Computed values

DFT (LDA) gives MoSnS₂Se₂ [P-6m2, no. 187] (at the lattice parameters of TiMoS₂Se₂) (remark: doubtful: the gap is so narrow that the bands may be crossed or inverted) a computed VBM–CBM gap of 0.1 eV. DFT (r2SCAN) gives FrRbK2OBr2 [I4mm] a V/N of 35 Å3/atom. LDA+SOC predicts that Sn₂Au [R-3m, no. 166] (+1.5% shear deformation between [11-20] and [0001]) has a N(E) within ~0.2 eV of EF of 0.503 states/eV per atom and a mean magnitude of the group velocity on the Fermi surface of 8.980 10⁵ m/s. DFT (r2SCAN) predicts that AlP [P42/mnm] has an energy relative to zinc blende of 72.41 meV atom⁻¹.